[DFT (r2SCAN)] 6-MnP4, (001)-oriented surface, top layer P, then P and Mn: tensile surface stress averaged over directions = 1.4 N/m
[DFT (r2SCAN)] Sc3ZrN4 (Cmmm), (110) surface, ending in half a plane of Sc over 2 N: tensile surface stress averaged over directions = -0.9 N/m
[r²SCAN+rVV10] tetragonal MgCu2GeTe4 (I-42m, tetragonal), (101)-oriented surface, top layer a half layer of Mg, then Te: tensile surface stress averaged over directions = -0.2 N/m
[DFT (r2SCAN)] orthorhombic GaInZnO4 (Cmcm, orthorhombic), (110)-oriented surface, top layer ZnGa, then O: tensile surface stress averaged over directions = -0.1 N/m
[DFT (r2SCAN)] Heusler SnPd2Sc (Fm-3m, cubic), (110)-oriented surface, top layer SnPd2Sc, then SnPd2Sc: tensile surface stress averaged over directions = 2.3 N/m
[r²SCAN+U] orthorhombic NiMgO3 (Pnma, orthorhombic), (100)-oriented surface, top layer 2 O, then Mg: tensile surface stress averaged over directions = 0.0 N/m
[DFT (r2SCAN)] monoclinic Fe2Zr2Hf3 (C2/m, monoclinic), (100)-oriented surface, top layer a half layer of Hf, then Hf and Zr: tensile surface stress averaged over directions = 1.3 N/m
[DFT (r2SCAN)] monoclinic RuSrO3 (C2/m, monoclinic), (31-2)-oriented surface, top layer RuSrO3, then RuSrO3: tensile surface stress averaged over directions = 1.2 N/m
[DFT (r2SCAN)] tetragonal TiYGe (P4/nmm, tetragonal), (100)-oriented surface, top layer TiYGe, then TiYGe: tensile surface stress averaged over directions = 1.4 N/m
[DFT (r2SCAN)] monoclinic Sn7Cu2Ca6 (C2/m, monoclinic), (100)-oriented surface, top layer Ca, then Sn: tensile surface stress averaged over directions = -0.1 N/m
[DFT (r2SCAN)] hexagonal Ni3Fe (P63/mmc, hexagonal), (10-10)-oriented surface, top layer FeNi, then 2 Ni: tensile surface stress averaged over directions = 1.3 N/m
[DFT (r2SCAN)] orthorhombic CaLiSb (Pnma, orthorhombic), (001)-oriented surface, top layer Ca, then Sb: tensile surface stress averaged over directions = -0.4 N/m
[DFT (r2SCAN)] tetragonal BiSnLa6 (P4/mmm, tetragonal), (101)-oriented surface, top layer a half layer of LaBi, then 2 La: tensile surface stress averaged over directions = 1.3 N/m
[DFT (r2SCAN)] tetragonal Os4PrB4 (P42/n, tetragonal), (001)-oriented surface, top layer Os2B2, then Pr: tensile surface stress averaged over directions = 2.8 N/m
[DFT (r2SCAN)] tetragonal Ag3AsS4 (I-42m, tetragonal), (001)-oriented surface, top layer a half layer of Ag, then 2 S: tensile surface stress averaged over directions = 0.1 N/m
[DFT (r2SCAN)] rhombohedral AlFe4VSi2 (R-3m, rhombohedral), (10-11)-oriented surface, top layer a half layer of Al, then Fe: tensile surface stress averaged over directions = 2.8 N/m
[r²SCAN+rVV10] monoclinic As2TeSe2 (C2/m, monoclinic), (100)-oriented surface, top layer Te, then As: tensile surface stress averaged over directions = 0.1 N/m
[DFT (r2SCAN)] cubic In2La6CO (Fm-3m, cubic), (111)-oriented surface, top layer a half layer of O, then La3In: tensile surface stress averaged over directions = 0.5 N/m
[DFT (r2SCAN)] orthorhombic SnCuBi2S5 (Cmc21, orthorhombic), (010)-oriented surface, top layer SnS2, then Bi: tensile surface stress averaged over directions = 1.7 N/m
[r²SCAN+rVV10] rhombohedral SbSiTe3 (R-3, rhombohedral), (10-14)-oriented surface, top layer Te, then Te, Sb and Si: tensile surface stress averaged over directions = 0.3 N/m
[r²SCAN+rVV10] GaBr2 (Pnna), (100) surface, ending in Ga over half a plane of Br and 2 Br: tensile surface stress averaged over directions = 0.0 N/m
[DFT (r2SCAN)] orthorhombic Al6Co (Cmcm, orthorhombic), (111)-oriented surface, top layer Al, then Al, Al and Al: tensile surface stress averaged over directions = 2.8 N/m
[DFT (r2SCAN)] Dy2Al3Si2 (C2/m), (010) surface, ending in Dy2Al3Si2 over Dy2Al3Si2: tensile surface stress averaged over directions = 2.3 N/m
[DFT (r2SCAN)] La2CoSi3 (P6/mmm), (20-21) surface, ending in CoSi3 over 4 La: tensile surface stress averaged over directions = 1.0 N/m